DFT results

[r2SCAN+rVV10] K3Tl7Cl10 (space group Cm): volume = 34.5 Å³ per atom
[DFT (r2SCAN)] Li3YSb2 (space group P-3m1): volume = 21.3 Å³ per atom
[DFT (PBE)] LiCu3O2 (space group Ibam): volume = 11.4 Å³ per atom
[r2SCAN+rVV10] CoPt3Sn2Se12 (space group P2): volume = 22.8 Å³ per atom
[hybrid DFT (HSE06)] TlBaO2Br (space group Cmcm): volume = 25.1 Å³ per atom
[r2SCAN+U] Sr2GaO3Cl (space group P4/nmm), NM calculation: volume = 15.7 Å³ per atom
[r2SCAN+U] Na3Cr4O12 (space group P1): volume = 14.4 Å³ per atom
[r2SCAN+U] CrCO3 (space group C2/m): volume = 13.8 Å³ per atom
[r2SCAN+rVV10] GdScF6 (space group R-3): volume = 15.5 Å³ per atom
[DFT (r2SCAN)] Sc2Fe2Ir4B (space group P4/mmm): volume = 14.4 Å³ per atom
[DFT (r2SCAN)] chalcopyrite CdSiAs2 (space group I-42d): volume = 23.9 Å³ per atom
[DFT-LDA] KFe2S2 (space group I4/mmm): volume = 15.8 Å³ per atom
[DFT (PBE)] Np2Rh10As7 (space group I4/mmm): volume = 16.9 Å³ per atom
[r2SCAN+rVV10] Li2TeI6 (space group P-31m): volume = 35.0 Å³ per atom
[DFT (r2SCAN)] uranium monosilicide (USi) (space group Cmcm), NM calculation: volume = 18.6 Å³ per atom
[DFT (PBE)] MnNi3N (space group Pm-3m): volume = 10.9 Å³ per atom
[HSEsol] BaZnOTe (space group P3m1): volume = 24.9 Å³ per atom
[r2SCAN+rVV10] La3IrI3 (space group I4_132): volume = 35.4 Å³ per atom
[vdW-DF-cx] CsLiPtSe3 (space group C2/m): volume = 26.6 Å³ per atom
[DFT (r2SCAN)] UPtAs (space group P-3m1): volume = 21.1 Å³ per atom
[r2SCAN+rVV10] MoHg2P2S2 (space group P3m1): volume = 20.9 Å³ per atom
[DFT (r2SCAN)] AgCo3CrSe5 (space group Pm): volume = 21.4 Å³ per atom
[r2SCAN+U] LiMnVO5 (space group R32): volume = 12.4 Å³ per atom
[DFT (PBE)] lead bromide iodide (PbIBr) (space group I4/m): volume = 49.1 Å³ per atom